Calculated properties

* VScO$_{2}$Cl$_{2}$ in Pmm2, orthorhombic: r2SCAN+U+rVV10 magnitude of C$_{Q}$(V) 8.68 MHz, highest ν$_{NQR}$(V) 1.82 MHz
* CuCaSrSb$_{2}$ in Cmc2$_{1}$, orthorhombic: r2SCAN+rVV10 magnitude of C$_{Q}$(Ca) 0.843 MHz, highest ν$_{NQR}$(Ca) 0.169 MHz, main component V$_{zz}$ of the EFG tensor at Cu -1.39 ×10²¹ V/m², electric field gradient asymmetry η at the copper nucleus 0.56, magnitude of C$_{Q}$(Cu) 7.38 MHz, highest ν$_{NQR}$(Cu) 3.87 MHz
* RhPbCsF$_{6}$ in Imma, orthorhombic: DFT-r2SCAN V/N 18 Å³/atom
* LaFeIn5 in P4/mmm: DFT-r2SCAN mean La Bader volume 23.2 Å³, mean Fe Bader volume 16.1 Å³, mean In Bader volume 26.3 Å³
* Al$_{7}$Ga$_{4}$La$_{3}$ in C2/m, monoclinic: DFT-r2SCAN K$_{0}$ 74 GPa
* BaAu2InSe4 in I222: r2SCAN+rVV10 real part ε$_{1}$ of the complex permittivity for 633 nm light 7.7, ε″(633 nm) 2.0
* SnCdSbP in Cc, monoclinic: r2SCAN+rVV10 V/N 29 Å³/atom
* SrNi$_{2}$(AsO$_{4}$)$_{2}$·2H$_{2}$O in C2/m, monoclinic: r2SCAN+U electron effective mass m* 0.44 mₑ